Computed values

Formula & Symmetry & System & Functional & Result \\
\hline
Be$_4$N$_4$Zr & I422 & - & r²SCAN & mean atomic volume 9 A^3/atom \\
Ta3Si & P42/n & - & GGA-PBEsol & magnetic moment per atom 0.0 Bohr magnetons per atom \\
B$_2$InNb$_6$O$_{11}$ & P$\bar{3}$m1 & - & r²SCAN & mean atomic volume 14 A^3/atom \\
Rb2Na & P63/mmc & (10-10) surface, another cut & r2SCAN+rVV10 & electron work function 2.2 eV \\